Calculated properties

[r2SCAN+rVV10] C17H16ClNO in P2_1, No. 4: occupation n_2p per N atom = 3.8, nitrogen 2p band centre (filled states only, valence band top at zero) = -5.52 eV, occupation n_3p per Cl atom = 5.1, chlorine 3p band centre (filled states only, valence band top at zero) = -3.41 eV